substitutionally W-doped Zn$_2$SnO$_4$ (P$_{4122}$) (12.5% of Zn sites, 3.1×10²¹ cm⁻³), neutral dopant in a periodic supercell, site coordinated by 6 O, undoped r2SCAN lattice parameters, site symmetry 2, without SOC by HSE06 on r2SCAN geometries (remark: this method missed its lab check) → electron conductivity effective mass 0.587 mₑ, bare plasma frequency ω$_p$ 2.69 eV
ZnO (P63mc) with P on 1.39% of the Zn sites (5.9×10²⁰ cm⁻³), periodic array of neutral dopants, at the undoped r2SCAN lattice, site symmetry 3m, no spin-orbit coupling by LAK on r2SCAN geometries (remark: the same calculation in HSE06 missed its lab check) → electron conductivity effective mass 0.524 mₑ, bare plasma frequency ω$_p$ 2.15 eV
MgZnO$_2$ (space group 26, Pmc2₁) with an Sb concentration of 6.6×10²⁰ cm⁻³ on Mg sites (3.12% of them), ordered alloy, periodically repeated neutral dopants, lattice constants fixed at the undoped r2SCAN values, no SOC by TASK on r2SCAN geometries (remark: the same calculation in HSE06 missed its lab check; the mass is rough, as the band is strongly mixed) → electron conductivity effective mass 0.646 mₑ, bare plasma frequency ω$_p$ 1.19 eV
MgZnO$_2$ in space group Pmc2₁ doped to 2.6×10²¹ cm⁻³ with Si on the Mg sublattice (12.5% of sites), ordered alloy, periodically repeated neutral dopants, lattice constants fixed at the undoped r2SCAN values, no SOC by LAK on r2SCAN geometries (remark: the same calculation in HSE06 missed its lab check) → electron conductivity effective mass 0.866 mₑ, bare plasma frequency ω$_p$ 2.90 eV